Calculations on ZrNb3 (space group No. 63) with r²SCAN yield a dNN(Nb–Nb) of 2.80 angstrom and a nearest-neighbour bond length d(Zr–Nb) of 2.95 angstrom. With r²SCAN+rVV10, we obtain for Ca2In2S5 (space group P-3m1) a nearest-neighbour bond length d(In–S) of 2.37 angstrom and a nearest-neighbour bond length d(Ca–S) of 2.76 angstrom. With r²SCAN, we obtain for scheelite-type CsRuO4 (space group I41/a) a nearest-neighbour bond length d(Ru–O) of 1.72 angstrom and a nearest-neighbour bond length d(Cs–O) of 3.12 angstrom. Calculations on CaRh2SiP (space group No. 107) with r²SCAN yield a nearest-neighbour bond length d(Rh–P) of 2.38 angstrom, a nearest-neighbour bond length d(Rh–Si) of 2.38 angstrom and a nearest-neighbour bond length d(Ca–P) of 3.08 angstrom. Calculations on Ac2PtO4 (space group Cmce) with r²SCAN yield a nearest-neighbour bond length d(Pt–O) of 2.09 angstrom and a nearest-neighbour bond length d(Ac–O) of 2.44 angstrom. With r²SCAN+rVV10, we obtain for GaTh4Se3 (space group No. 221) a nearest-neighbour bond length d(Ga–Th) of 2.98 angstrom and a nearest-neighbour bond length d(Th–Se) of 2.98 angstrom. With r²SCAN, we obtain for Sr7ZrSi6O21 (space group No. 148) a nearest-neighbour bond length d(Si–O) of 1.60 angstrom, a nearest-neighbour bond length d(Zr–O) of 2.08 angstrom and a nearest-neighbour bond length d(Sr–O) of 2.43 angstrom. Calculations on ScMg2Ir2 (space group No. 65) with r²SCAN yield a nearest-neighbour bond length d(Mg–Ir) of 2.67 angstrom and a nearest-neighbour bond length d(Sc–Ir) of 2.76 angstrom.